First-principles data

## vacancy-compensated La-doped zinc-blende ZnO (La on 4.17% and vacancies on 2.08% of cation sites), zero external stress, random alloy modelled by one Zn45La2O48 SQS
LDA results
remark: not checked against measurements
a-axis length: 4.509 Å

## beta-Ga2O3 (space group C2/m), Au on Ga's site, octahedral Ga site, neutral, 1e20 defects/cm³
HSE06 (partly with r2SCAN force constants) + T-matrix and Boltzmann transport results
remark: the same calculation in r2SCAN missed its lab check; the longest shear waves are probably too slow
mean inverse phonon lifetime at 1 THz from the defect mass difference alone: 0.32 ns⁻¹

## Si (space group Fd-3m), W on Si's site at the Frank partial of interstitial type, Burgers vector 1/3⟨111⟩, line along ⟨110⟩, fault plane (111), core structure: 5/7 ring, with every atom fourfold, one defect per 15.4 Å of line
r²SCAN results
nearest-neighbor distance of W in bulk, q = 0: 2.44 Å
Lowdin charge of W, bulk defect in charge state 0: 0.45 e
Hirshfeld-projected atomic moment of tungsten in the bulk for defect charge 0: 1.46 Bohr magnetons
relaxation volume in the bulk, charge state 0: 6.2 Å^3

## hydroxyl-covered hexagonal La2O3(0001) bearing 10.0 OH groups per square nanometer, surface O atom (bonded to H and 2 La; 0.2 Å above the adsorbate-free surface's top heavy atom) beside reacted XeF2 (split into Xe (with no bond to the surface) and 2 × F (on La)), areal coverage of 0.83 per square nanometer
r2SCAN+rVV10 results
remark: one of several forms of this termination; the surface is metastable, as it has a lower form; other products may be lower
d(O–H): 0.96 Å
shortest O–La bond length: 2.43 Å
largest bond length d(O–La): 2.46 Å

## isolated Pb atom on defective free-standing ML GaSe (one V_Se, upper face)
r2SCAN+rVV10 results
remark: this method missed its lab check; may not be converged
adsorption energy at the most stable site, relative to the isolated atom (positive = bound): 2.70 eV
ETS (through-sheet penetration, free atom = 0): 0.05 eV
relative energy of the deepest site (zero: Pb atom in its bulk): 0.40 eV
transition-state energy for passing through the sheet, relative to bulk Pb: 3.15 eV
energy change from an adatom on the pristine sheet to the most stable site: -1.92 eV
energy at the through-sheet saddle point with respect to an adatom on the defect-free sheet: 0.83 eV

## dissociation step *Mo(C6H6)2 → *Mo(C6H6) + *C6H6 on H/Mo(321) with 10.8 H atoms per nm² already on the surface, surface cell area 1.67 nm²
r2SCAN+rVV10//rev-vdW-DF2 results
remark: the same calculation in rev-vdW-DF2 missed its lab check on clean surfaces' barriers; an adsorbate's ring lies on the surface, and has nearly left its metal; no saddle, and the path may rise further
top of the proposed energy profile, referenced to the adsorbed reactant: 0.36 eV

## monoclinic HfO2(-111) after fluorination to a coverage of 18.3 F/nm², recoil ejection of HfF from the surface, 22.28 eV recoil along the outward surface normal applied to HfF as a unit, bridging ligands included, 3 Hf-O, 3 Hf-F and 1 F-Hf surface bonds, Hf 2.23 Å beneath the topmost atom, 1.31 nm² supercell, T = 0 K, single MD trajectory, fragment taken as the kicked atoms with any ligands carried along, less any that detached
r2SCAN molecular dynamics results
normal-component kinetic energy of the leaving fragment at 262.76 fs: 3.19 eV

## cubic yttrium oxide (space group Ia-3, cubic), O-O pair (O_i–O_i), charge +1, spin 1/2, about C1 symmetry, nucleus: O with 4 Y at 2.27 to 2.32 Å, 2.68 Å from the atom with the most spin
HSE06 results
Np↑ − Np↓ in the atom's PAW sphere: 0.024 electrons

## near-interface In_Hf in an a-HfO2/a-In2O3 stack, z = 1.3 Å into a-HfO2 (z = 0 at interface 1), bonding neighbors: 6 O
r²SCAN results
remark: one site in one model; involves a charge at which the stack's own anions bond to each other; not converged with the cell's size; the same calculation in HSE06 missed its lab check
effective correlation energy U_eff at charge state 0: -0.58 eV

## In in place of one Al atom 5.7 Å below the Al-terminated NiAl(100) surface
RPBE on rescaled rev-vdW-DF2 geometries results
remark: the same calculation in rev-vdW-DF2 missed its lab check on pure metals; the clean slab may be magnetic
E_form(In_Al) with respect to InH3(g) − 3/2 H2(g) and solid Al: -0.05 eV

## silanol-terminated SiO2 (α-cristobalite, (101) face) with 4.9 single ≡Si–OH sites per nm², O atom (in Cl2H2O2W; bonded to H and W; accepting an H bond from O; one of 2 alike) of the adsorbed product of the step O-WCl3(OH)* + H2O → O-WCl2(OH)2* + HCl (earlier: WCl5 binds at O-H and loses Cl as HCl, then H2O replaces the grafted group's Cl with OH, releasing HCl), areal coverage of 0.61 per square nanometer
r2SCAN on r2SCAN+rVV10 geometries results
remark: the product may have lower forms
Bader atomic charge q(O) in the electronic ground state: -1.17 e
Q_Bader of O (final state, incl. core-hole charge): -0.81 e
number of electrons gained by the adsorbate on core-hole formation from Bader analysis, which overestimates the charge transfer: 0.18
spread of initial-state O 1s binding-energy shifts over like sites (maximum minus minimum): 0.11 eV

## antimony telluride (Sb2Te3) (space group R-3m, rhombohedral), tetradymite structure, sheared along [2-1-10] on (0001), remaining stresses zero
r2SCAN+rVV10 results
true stress in shear at 1.4% strain: 0.23 GPa
true stress in shear at 2.4% strain: 0.39 GPa
true stress in shear at 3% strain: 0.44 GPa
true stress in shear at 3.5% strain: 0.50 GPa
true stress in shear at 4.4% strain: 0.55 GPa
true stress in shear at 5.2% strain: 0.57 GPa

## Al7BN8 (space group Cm, monoclinic), interstitial Ti (Ti_i), chemically ordered alloy
HSE06 results
remark: a lower state may be missing; a further charge may be stable; this method missed its lab check
max. stable charge state q: 4 e
lowest thermodynamically stable charge state: -2 e

## cobalt disilicide (CoSi2) (space group Fm-3m, cubic), fluorite, sheared on the (111) plane in the [1-10] direction, all other stresses relaxed to zero
r²SCAN results
remark: past the first instability in r2SCAN
E_strain at shear strain γ = 14%: 43.7 meV atom⁻¹
E_strain at shear strain γ = 17.5%: 66.1 meV atom⁻¹
E_strain at shear strain γ = 21%: 94.0 meV atom⁻¹
E_strain at shear strain γ = 24.5%: 129.1 meV atom⁻¹
E_strain at shear strain γ = 28%: 172.4 meV atom⁻¹
E_strain at shear strain γ = 31.5%: 224.6 meV atom⁻¹

## a 6-layer stack of WS2 in AbA BcB CaC BcB CaC AbA stacking, sites lettered from the bottom, anions in capitals
rev-vdW-DF2 results
remark: not checked against measurements
calculated Eg: 1.05 eV

## periodic (001) heterostructure of alternating BaTiO3 and BaSnO3 perovskite layers, 3 and 1 cation planes in turn, stress-free, space group Amm2, pseudocubic axes a ≤ b
PBEsol results
remark: not checked against measurements; the cell is polar, so this may be a frozen ferroelectric's response
ionic polarisation using formal charges: 20.3 μC/cm²